Computed values

Within r²SCAN+rVV10, tetragonal La₂AgBi₄ [No. 115] is found to have an absorption of a small sphere in water (400 to 700 nm) of 16 μm²/μm³ and an absorption of a small sphere in water (700 to 1350 nm) of 8.2 μm²/μm³.
monoclinic Bi₃ScSe₆ [No. 11] was studied in r²SCAN+rVV10, where its elastic constant (C11) equals 73.8 GPa, its elastic constant (C12) equals 29.1 GPa, its elastic constant (C13) equals 33.5 GPa, its elastic constant (C22) equals 84.0 GPa, its elastic constant (C23) equals 21.6 GPa and its elastic constant (C33) equals 49.2 GPa.
Within r²SCAN, orthorhombic Na₂Pd₃O₄ [No. 71] is found to have an elastic constant (C44) of 8.7 GPa, an elastic constant (C55) of 30.2 GPa and an elastic constant (C66) of 59.3 GPa.
tetragonal Rh₅Zn₂SiB₂ [No. 127] was studied in r²SCAN, where its bulk modulus equals 239 GPa.
L21 Cu₂ZnAl [No. 225] was studied in r²SCAN, where its reflectance (450 nm) equals 64 %, its reflectance (550 nm) equals 61 %, its reflectance (633 nm) equals 56 % and its reflectance (650 nm) equals 54 %.
RbTlNpF6 [P-31c] was studied in r²SCAN+U, where its mean Bader basin volume (Rb) equals 28.3 Å³, its mean Bader basin volume (Tl) equals 33.8 Å³, its mean Bader basin volume (Np) equals 17.1 Å³ and its mean Bader basin volume (F) equals 18.3 Å³.
monoclinic K₃Tl₂CaO₆ [No. 12] was studied in r²SCAN, where its calculated least direct gap equals 0.12 eV and its calculated band gap with spin-orbit coupling equals 0.12 eV.
tetragonal Cs₄InBr₅ [No. 79] was studied in r²SCAN+rVV10 shifted to the HSE06 gap, where its refractive index at 589 nm (across c) equals 1.80 and its refractive index at 589 nm (along c) equals 1.82.
Within r²SCAN, hexagonal Ba₂Zn₆Sn₃ [No. 189] is found to have an absorption of a small sphere in water (400 to 700 nm) of 11 μm²/μm³ and an absorption of a small sphere in water (700 to 1350 nm) of 3.7 μm²/μm³.
Within r²SCAN, monoclinic Sr₂ScPaO₆ [No. 14] is found to have a formation energy of -3.65 eV per atom.
triclinic MgAl₂B₂₈ [No. 1] was studied in HSE, where its calculated least direct gap equals 1.53 eV and its calculated band gap with spin-orbit coupling equals 1.38 eV.
Fe2NiAu [P4mm] was studied in r²SCAN, where its net magnetic moment equals 1.65 μB per atom.
Within HSE, orthorhombic Ba₂LuInSe₅ [No. 36] is found to have a calculated band gap of 2.09 eV.
Within r²SCAN with spin–orbit coupling, C18H28Br2 [P-1] is found to have a valence spin splitting of 0.00 meV, a valence spin splitting coefficient α of 0.00 eV Å, a conduction spin splitting of 0.00 meV and a conduction spin splitting coefficient α of 0.00 eV Å.
Within r²SCAN, monoclinic Ti₂Ta₃Si₄ [No. 14] is found to have a volume of 15.6 Å³ per atom.
Within r²SCAN, Rb2OsF8 [Imm2] is found to have a nearest neighbours (Os–F) of 1.92 Å and a nearest neighbours (Rb–F) of 2.71 Å.
rhombohedral Bi₆GaO₁₂ [No. 148] was studied in r²SCAN, where its magnetisation equals 0.073 T and its spin polarisation at Fermi level equals 3 %.
Within r²SCAN, tetragonal Co₂ZnGa₅ [No. 84] is found to have a mean Bader basin volume (Co) of 13.2 Å³, a mean Bader basin volume (Zn) of 14.2 Å³ and a mean Bader basin volume (Ga) of 16.2 Å³.
tetragonal Mg₄ZnIn₃ [No. 123] was studied in r²SCAN, where its volume equals 21.4 Å³ per atom.
tetragonal Pd₆ZnAs [No. 123] was studied in r²SCAN, where its states at the Fermi level equals 0.68 per eV per atom.
Within r²SCAN, tetragonal Zr₄Zn [No. 87] is found to have a magnetisation of 0.047 T and a spin polarisation at Fermi level of 15 %.
orthorhombic Sc₂Ir₂Ga [No. 71] was studied in r²SCAN, where its absorption of a small sphere in water (400 to 700 nm) equals 13 μm²/μm³ and its absorption of a small sphere in water (700 to 1350 nm) equals 6.0 μm²/μm³.
Within r²SCAN, orthorhombic SrFeTa₂N₄ [No. 63] is found to have a states at the Fermi level per eV per atom of its element (Sr 4d) of 0.025, a states at the Fermi level per eV per atom of its element (Fe 3d) of 0.32, a states at the Fermi level per eV per atom of its element (Ta 5d) of 0.20 and a states at the Fermi level per eV per atom of its element (N 2p) of 0.054.
Within r²SCAN, SrCa2Y [P4/mmm] is found to have a formation energy of 0.10 eV per atom.